TcO2F3 (P-1) by r²SCAN+rVV10 → per-atom electron population of the occupied Tc(4d) states 4.0, centre of gravity of the occupied Tc 4d states with respect to the top of the valence band -4.48 eV, per-atom electron population of the occupied O(2p) states 4.3, centre of gravity of the occupied O 2p states with respect to the top of the valence band -1.95 eV, per-atom electron population of the occupied F(2p) states 5.5, centre of gravity of the occupied F 2p states with respect to the top of the valence band -2.19 eV
AgCu3Ca2As4 (P-4m2) by DFT-r2SCAN → per-atom electron population of the occupied Cu(3d) states 9.7, occupied Cu 3d band center relative to the Fermi level -3.22 eV, per-atom electron population of the occupied Ag(4d) states 9.8, occupied Ag 4d band center relative to the Fermi level -5.12 eV, per-atom electron population of the occupied As(4s) states 1.8, occupied As 4s band center relative to the Fermi level -11.20 eV
Ir5Sc2P2 (P4/mmm) by DFT-r2SCAN → per-atom electron population of the occupied Sc(3d) states 1.8, occupied Sc 3d band center relative to the Fermi level -2.87 eV, per-atom electron population of the occupied Ir(5d) states 8.0, occupied Ir 5d band center relative to the Fermi level -3.24 eV, per-atom electron population of the occupied P(3p) states 3.5, occupied P 3p band center relative to the Fermi level -6.15 eV
GaZnPdRh (P4mm) by DFT-r2SCAN → per-atom electron population of the occupied Ga(4s) states 1.1, occupied Ga 4s band center relative to the Fermi level -7.99 eV, per-atom electron population of the occupied Ga(4p) states 2.3, occupied Ga 4p band center relative to the Fermi level -4.59 eV